Computed values

Calculations on Mg_Hf in the TiN(001)/m-HfO₂(010)/TiN(001) stack with 3.7 excess O per nm² (interface #1, 3.2 Å from the electrode's outermost atomic layer, in the monoclinic phase of HfO₂, CN = 6 (O), 9.4×10¹³/cm²) with HSE (remark: one site in one model; a hybrid's energy for a metal is a doubtful reference; not checked against measurements) yield a formation energy at the electrode's Fermi level (against hcp Mg and hcp Hf) of 1.78 eV.
Calculations on interstitial hydrogen in an m-HfO₂(001) stack contacted on both sides by Ti₃AlC(001) electrodes (electrode side of interface 1, 4.1 Å from the interface, 7.5×10¹³ /cm²) with r²SCAN (remark: one site in one model; not checked against measurements) yield a formation energy at the electrode's Fermi level (against H2 molecules) of -0.01 eV.
With GGA-PBEsol, we obtain for interstitial O in the stack W(110)/amorphous HfO₂/W(110), with 6.2 additional O/nm² (interface #1, 1.3 Å from the electrode's outermost atomic layer, 8.8×10¹³/cm²) (remark: one site in one model; includes a wider rearrangement of the stack; not checked against measurements) a formation energy at the electrode's Fermi level (against O2 molecules) of -3.99 eV.
With r²SCAN, we obtain for La on Hf's site in a stack of orthorhombic Hf0.5Zr0.5O2 between TiN(111) electrodes with 5.6 more O per nm² (7.7 Å from the electrode's outer plane at interface 1, in the orthorhombic Hf0.5Zr0.5O2, at a site bonded to 7 O, 6.3×10¹³ per cm²) (remark: one site in one model; not checked against measurements) a formation energy at the electrode's Fermi level (against double hcp La and hcp Hf) of 0.40 eV.
With HSE, we obtain for an O vacancy in a stack of orthorhombic Hf0.5Zr0.5O2 between W(001) electrodes with 6.0 more O per nm² (in o-Hf₀.₅Zr₀.₅O₂, 7.1 Å from the electrode surface plane at interface 1, 1 Hf + 2 Zr site coordination, areal density 7.5×10¹³ cm⁻²) (remark: one site in one model; only metastable here; not checked against measurements) a formation energy at the electrode's Fermi level (against O2 molecules) of 6.03 eV, a scavenging energy to move this site's O into the electrode (negative if favourable) (between the electrode's inner atoms) of 6.32 eV and an energy to move this site's O to the nearer interface (negative if favourable) of 2.16 eV.
Calculations on interstitial H in the stack W(110)/amorphous Al₂O₃/W(110), with 6.2 additional O/nm² (electrode side of interface 1, 3.8 Å from the interface, 8.8×10¹³ /cm²) with LAK (remark: one site in one model; not checked against measurements) yield a formation energy at the electrode's Fermi level (against H2 molecules) of 0.94 eV.
Calculations on F_O in a-HfO₂ between platinum electrodes with (111) surfaces (2.7 Å from the outermost atomic plane of the electrode at interface 1, coordinated by 2 Hf and 1 Pt, 9.9×10¹³ cm⁻²) with LAK (remark: one site in one model; run without spin; not checked against measurements) yield a formation energy at the electrode's Fermi level (against F2 molecules and O2 molecules) of -1.10 eV.
Calculations on the Al_Hf defect in a Mo(110)/monoclinic HfO₂(010)/Mo(110) capacitor (O excess of 5.6 nm⁻²) (interface #1, 3.3 Å from the electrode's outermost atomic layer, in the monoclinic phase of HfO₂, CN = 7 (O), 9.4×10¹³/cm²) with HSE (remark: one site in one model; includes another atom's leaving its site; a hybrid's energy for a metal is a doubtful reference; not checked against measurements) yield a formation energy at the electrode's Fermi level (against fcc Al and hcp Hf) of 1.98 eV.
With HSE, we obtain for F on O's site in a stack of amorphous SiO₂ between Mo(110) electrodes with 1.8 more O per nm² (in amorphous SiO₂, 4.6 Å from the outermost electrode layer at interface 1, site with 2 Si nearest neighbours, areal density 8.9×10¹³ cm⁻²) (remark: one site in one model; includes another atom's leaving its site; includes a wider rearrangement of the stack; not checked against measurements) a formation energy at the electrode's Fermi level (against F2 molecules and O2 molecules) of 0.29 eV.
Calculations on interstitial H in the stack Mo(110)/amorphous Al₂O₃/Mo(110), with 6.2 additional O/nm² (interface 1, 5.0 Å from the electrode's outermost plane, within the amorphous Al₂O₃, 8.9×10¹³ per cm²) with r²SCAN (remark: one site in one model; only one void was searched; not checked against measurements) yield a formation energy at the electrode's Fermi level (against H2 molecules) of 0.59 eV.
Calculations on interstitial C in a stack of monoclinic ZrO2(010) between TiN(001) electrodes with 5.5 more O per nm² (1.3 Å from the electrode's outer plane at interface 1, 9.2×10¹³ per cm²) with r²SCAN (remark: one site in one model; not checked against measurements) yield a formation energy at the electrode's Fermi level (against graphite) of 2.52 eV.
With HSE, we obtain for substitutional Al at the Si site in an amorphous SiO₂ stack between TaN(001) electrodes with 4.0 extra O/nm² (distance 2.4 Å to the electrode's outermost atomic plane, interface 1, bonds to 4 O, 8.0×10¹³ cm⁻²) (remark: one site in one model; the defect moves or rebonds away from this site; includes another atom's leaving its site; a hybrid's energy for a metal is a doubtful reference; not checked against measurements) a formation energy at the electrode's Fermi level (against fcc Al and Si) of -0.88 eV.
Calculations on interstitial nitrogen in an a-HfO₂ stack contacted on both sides by TaN(001) electrodes, with an O excess of 4.8 nm⁻² (interface #1, 1.6 Å from the electrode's outermost atomic layer, 8.0×10¹³/cm²) with r²SCAN (remark: one site in one model; not checked against measurements) yield a formation energy at the electrode's Fermi level (against N2 molecules) of 0.14 eV.
With r²SCAN, we obtain for N_O in the TiN(001)/a-Al₂O₃/TiN(001) stack with 5.2 excess O per nm² (1.9 Å from the outermost atomic plane of the electrode at interface 1, coordinated by 2 Al and 1 Ti, 8.6×10¹³ cm⁻²) (remark: one site in one model; not checked against measurements) a formation energy at the electrode's Fermi level (against N2 molecules and O2 molecules) of 3.76 eV.